Simulation summary

| Formula | Symmetry | Method | Result |
|---|---|---|---|
| HeAlF3 | Pm-3m | G0W0 with the Bethe-Salpeter equation (from r2SCAN) | G0W0-BSE energy of the first direct exciton 13.60 eV; computed exciton binding energy E$_{b}$ accounted for in the optical band gap 2.11 eV |
| LiLa2VO6 | R-3 | G0W0 with the Bethe-Salpeter equation (from r2SCAN) | G0W0-BSE energy of the first direct exciton 2.66 eV; computed exciton binding energy E$_{b}$ accounted for in the optical band gap 0.81 eV |
| magnesium tetrahydroaluminate (MgAl$_{2}$H$_{8}$) | No. 3 | G0W0 with the Bethe-Salpeter equation (from r2SCAN) | G0W0-BSE energy of the first direct exciton 5.25 eV; computed exciton binding energy E$_{b}$ accounted for in the optical band gap 0.64 eV |
| yttrium copper antimonide (Y$_{3}$Cu$_{3}$Sb$_{4}$) | No. 220 | G0W0 with the Wannier-Mott model (from r2SCAN) | G0W0-BSE energy of the first direct exciton 0.77 eV |
| NbICl3 | Imm2 | G0W0 with the Wannier-Mott model (from r2SCAN) | G0W0-BSE energy of the first direct exciton 1.00 eV |
| cubic dirubidium sulfide | - | G0W0 with the Bethe-Salpeter equation (from r2SCAN) | G0W0-BSE energy of the first direct exciton 3.61 eV; computed exciton binding energy E$_{b}$ accounted for in the optical band gap 0.63 eV |
| RbSnCl3 | Pnma | G0W0 with the Wannier-Mott model (from r2SCAN) | G0W0-BSE energy of the first direct exciton 2.87 eV |
| lithium strontium phosphide (LiSrP) | No. 194 | G0W0 with the Wannier-Mott model (from r2SCAN) | G0W0-BSE energy of the first direct exciton 2.55 eV |
| lithium beryllium phosphate (LiBePO$_{4}$) | No. 82 | G0W0 with the Bethe-Salpeter equation (from r2SCAN) | G0W0-BSE energy of the first direct exciton 9.49 eV; computed exciton binding energy E$_{b}$ accounted for in the optical band gap 1.49 eV |
| cesium nickel oxide (Cs$_{2}$NiO$_{4}$) | No. 62 | G0W0 with the Bethe-Salpeter equation (from r2SCAN) | G0W0-BSE energy of the first direct exciton 0.34 eV; E$_{b}$ (lowest singlet exciton, G0W0 QP levels) 2.38 eV |
| Sc$_{2}$(SO$_{3}$)$_{3}$ | No. 176 | G0W0 with the Bethe-Salpeter equation (from r2SCAN) | G0W0-BSE energy of the first direct exciton 5.64 eV; computed exciton binding energy E$_{b}$ accounted for in the optical band gap 1.24 eV |
| rhombohedral lanthanum aluminum oxide | No. 167 | G0W0 with the Bethe-Salpeter equation (from r2SCAN) | G0W0-BSE energy of the first direct exciton 5.81 eV; computed exciton binding energy E$_{b}$ accounted for in the optical band gap 0.33 eV |
| titanium(IV) oxide-II | No. 60 | G0W0 with the Bethe-Salpeter equation (from r2SCAN) | G0W0-BSE energy of the first direct exciton 3.85 eV; computed exciton binding energy E$_{b}$ accounted for in the optical band gap 0.45 eV |
| K$_{3}$Mg$_{2}$PCl$_{4}$ | No. 166 | G0W0 with the Wannier-Mott model (from r2SCAN) | G0W0-BSE energy of the first direct exciton 4.06 eV |
| Na2BaSe2 | P-3m1 | G0W0 with the Wannier-Mott model (from r2SCAN) | G0W0-BSE energy of the first direct exciton 4.20 eV |
| KLaMgMoO6 | P21/m | G0W0 with the Bethe-Salpeter equation (from r2SCAN) | G0W0-BSE energy of the first direct exciton 3.21 eV; computed exciton binding energy E$_{b}$ accounted for in the optical band gap 0.90 eV |
| Na3Nb3O6(BO3)2 | P31m | G0W0 with the Bethe-Salpeter equation (from r2SCAN) | G0W0-BSE energy of the first direct exciton 4.44 eV; computed exciton binding energy E$_{b}$ accounted for in the optical band gap 0.58 eV |
| Pb$_{3}$Mg$_{3}$(TeO$_{6}$)(PO$_{4}$)$_{2}$ | No. 150 | G0W0 with the Bethe-Salpeter equation (from r2SCAN) | G0W0-BSE energy of the first direct exciton 5.41 eV; computed exciton binding energy E$_{b}$ accounted for in the optical band gap 0.56 eV |
| Y$_{2}$O$_{2}$BrCl | No. 160 | G0W0 with the Bethe-Salpeter equation (from r2SCAN) | G0W0-BSE energy of the first direct exciton 5.95 eV; computed exciton binding energy E$_{b}$ accounted for in the optical band gap 0.70 eV |
| lanthanum niobium oxide (LaNb$_{3}$O$_{6}$) | No. 155 | G0W0 with the Wannier-Mott model (from r2SCAN) | G0W0-BSE energy of the first direct exciton 2.29 eV |